At the r2SCAN meta-GGA level, CaFe2O4-type CaCo₂O₄ shows an electronic permittivity by r2SCAN of 7.49.
According to r2SCAN meta-GGA, Cs2WO4 (C2/m) has an electronic permittivity by r2SCAN of 2.66.
According to r2SCAN meta-GGA, tetragonal Mg₅ZnSn₆Sb₁₂ (I-4, No. 82) has an electronic permittivity by r2SCAN of 12.96.
According to r2SCAN meta-GGA, orthorhombic TiGeO₄ (Cmmm, No. 65) has an electronic permittivity by r2SCAN of 5.38.